{"compound": "Co(0001) (clean surface)", "system": "Ru atom (bonded to 6 C, and to 4 Co of the surface) of intact adsorbed RuCp2, at a coverage of 1.19/nm²", "method": "PBEsol ΔSCF on r2SCAN+rVV10 geometries", "remark": "not checked against measurements; partly dissociated, with a bond stretched by over 18%; at best metastable, as a reacted form is lower; about the mean of a spin-split line; less sure for a transition metal in a compound", "core-level Ru 3d5/2 binding-energy shift (relative to Ru bonded to 10 C in gaseous RuCp2, after adding the adsorbate-free surface's work function) [eV]": -0.95}
{"compound": "bare Ir(111)", "system": "Ru atom (in O3Ru; bonded to 3 O, and to Ir of the surface) of the adsorbed product of the step RuO4 → RuO3* + O*, coverage 0.98 per nm²", "method": "r2SCAN ΔSCF on r2SCAN+rVV10 geometries", "remark": "not checked against measurements; the product may have lower forms; less sure for a transition metal in a compound", "XPS chemical shift of Ru 3d5/2 vs. Ru bonded to 4 O in RuO4(g) (adsorbate-free surface work function added) [eV]": -8.11, "initial-state Ru 3d5/2 binding energy shift (vs. Ru bound to 4 O in gaseous RuO4, work function of the adsorbate-free surface added) [eV]": -3.80, "final-state (FS) term of the Ru 3d5/2 CLS (ref. Ru bound to 4 O in RuO4 gas, adsorbate-free surface WF added) [eV]": -4.31}
{"compound": "bare Pt(111)", "system": "Ru atom (bonded to 4 O) of intact adsorbed RuO4, coverage 0.94 per nm²", "method": "RPBE ΔSCF on r2SCAN+rVV10 geometries", "remark": "not checked against measurements; less sure for a transition metal in a compound", "XPS chemical shift of Ru 3d5/2 vs. Ru bonded to 4 O in RuO4(g) (adsorbate-free surface work function added) [eV]": -6.71}